{"formula": "fluorinated (010)-oriented beta-phase Ga2O3, fluorine areal density 11.6×10¹⁴ cm⁻²", "case": "reaction Ga(OH)* + 2 F* → Ga vacancy + GaF2(OH)(g) at a top Ga atom (originally bonded to 3 F and 2 O), 1.37 nm² cell", "xc": "r2SCAN+rVV10", "remark": "not checked against measurements; the surface is metastable, as it has a lower form", "desorption energy of the etch product [eV]": 5.22}
{"formula": "(100) crystal plane of beta-phase ZrF4, as a surface", "case": "reaction ZrH2* + 2 F* → Zr vacancy + ZrH2F2(g) at a top Zr atom (originally bonded to 6 F), 1.54 nm² cell", "xc": "RPBE//r2SCAN+rVV10", "remark": "not checked against measurements", "desorption energy of the etch product [eV]": 1.10}
{"formula": "ZnO(10-10) (wurtzite, P6_3mc, bare surface)", "case": "reaction Zn(acnac)2* + 2 H* (on O) → Zn vacancy holding 2 H + Zn(acnac)2(g) (acnac = 4-iminopent-2-en-2-olate) at a top Zn atom (originally bonded to 3 O), 1.34 nm² cell", "xc": "HSE06-D3(BJ)//r2SCAN+rVV10", "remark": "not checked against measurements; a state may be metastable; crowded by its periodic images", "desorption energy of the etch product [eV]": 3.39}
{"formula": "MnCl2(10-14)", "case": "reaction Mn(PMe3)* + 2 Cl* → Mn vacancy + MnCl2(PMe3)(g) at a top Mn atom (originally bonded to 5 Cl), 1.58 nm² cell", "xc": "rev-vdW-DF2//r2SCAN+rVV10", "remark": "not checked against measurements", "desorption energy of the etch product [eV]": 2.42}
{"formula": "(01-12) GaF3 with one additional GaF3 unit", "case": "reaction Ga(acac)* + 2 F* → GaF2(acac)(g) at the added Ga atom (originally bonded to 6 F), 2.01 nm² cell", "xc": "RPBE//r2SCAN+rVV10", "remark": "not checked against measurements", "desorption energy of the etch product [eV]": -0.25}
{"formula": "amorphous Al2O3 film surface carrying 7.2 fluorine atoms per nm²", "case": "reaction Al(OCH3)3* → Al vacancy + Al(OCH3)3(g) at a top Al atom (originally bonded to 2 O and 2 F), 1.11 nm² cell", "xc": "rev-vdW-DF2//r2SCAN+rVV10", "remark": "not checked against measurements; a state may be metastable; one patch of a glass that a learned potential made; the surface is metastable, as it has a lower form", "desorption energy of the etch product [eV]": 2.85}
{"formula": "NiCl2(10-14) facet", "case": "reaction Ni(OH)* + Cl* → Ni vacancy + NiCl(OH)(g) at a top Ni atom (originally bonded to 5 Cl), 1.44 nm² cell", "xc": "ωB97M-V//r2SCAN+rVV10", "remark": "not checked against measurements", "desorption energy of the etch product [eV]": 4.02}
{"formula": "MgCl2(10-14) facet", "case": "reaction MgBr2* → Mg vacancy + MgBr2(g) at a top Mg atom (originally bonded to 5 Cl), 1.56 nm² cell", "xc": "rev-vdW-DF2//r2SCAN+rVV10", "remark": "not checked against measurements", "desorption energy of the etch product [eV]": 2.89}
{"formula": "ZnF2(110)", "case": "reaction Zn(CH3)* + F* → Zn vacancy + ZnF(CH3)(g) at a top Zn atom (originally bonded to 5 F), 1.65 nm² cell", "xc": "ωB97M-V//r2SCAN+rVV10", "remark": "not checked against measurements", "desorption energy of the etch product [eV]": 2.33}
{"formula": "(100) HfF4 with one additional HfF4 unit", "case": "reaction Hf(acac)* + 3 F* → HfF3(acac)(g) at the added Hf atom (originally bonded to 6 F), 1.52 nm² cell", "xc": "r2SCAN+rVV10", "remark": "not checked against measurements", "desorption energy of the etch product [eV]": 2.85}
{"formula": "HfO2(-111) (monoclinic, chlorinated surface, 9.2 Cl/nm²)", "case": "reaction HfH* + 3 Cl* → Hf vacancy + HfHCl3(g) at a top Hf atom (originally bonded to 4 O and 3 Cl), 1.31 nm² cell", "xc": "r2SCAN+rVV10", "remark": "not checked against measurements; includes the strain of a crowded layer; may include a rearrangement of the surface", "desorption energy of the etch product [eV]": 2.78}
{"formula": "(110) face of rutile SnO2 without adsorbates", "case": "reaction Sn(acac)4* + 4 H* (on O) → Sn vacancy holding 4 H + Sn(acac)4(g) at a top Sn atom (originally bonded to 5 O), 1.29 nm² cell", "xc": "HSE06-D3(BJ)//r2SCAN+rVV10", "remark": "not checked against measurements; a state may be metastable; crowded by its periodic images; sensitive to the slab's thickness", "desorption energy of the etch product [eV]": 4.41}
{"formula": "α-AlF3(01-12) plus one AlF3 unit", "case": "reaction Al(SCH3)2* + F* → AlF(SCH3)2(g) at the added Al atom (originally bonded to 5 F), 1.92 nm² cell", "xc": "HSE06-D3(BJ)//r2SCAN+rVV10", "remark": "not checked against measurements", "desorption energy of the etch product [eV]": 3.72}
{"formula": "LiF(100)", "case": "reaction Li(acac)* → Li vacancy + Li(acac)(g) at a top Li atom (originally bonded to 5 F), 1.18 nm² cell", "xc": "RPBE//r2SCAN+rVV10", "remark": "not checked against measurements", "desorption energy of the etch product [eV]": 1.21}
{"formula": "(-111) crystal plane of beta-phase ZrF4, as a surface", "case": "reaction ZrBr2* + 2 F* → Zr vacancy + ZrF2Br2(g) at a top Zr atom (originally bonded to 6 F), 1.80 nm² cell", "xc": "RPBE//r2SCAN+rVV10", "remark": "not checked against measurements; a state may be metastable", "desorption energy of the etch product [eV]": -0.24}
{"formula": "CuCl(110)", "case": "reaction Cu(NH2)* → Cu vacancy + Cu(NH2)(g) at a top Cu atom (originally bonded to 3 Cl), 1.60 nm² cell", "xc": "rev-vdW-DF2//r2SCAN+rVV10", "remark": "not checked against measurements; the whole slab distorted, so it may not be the real surface", "desorption energy of the etch product [eV]": 3.19}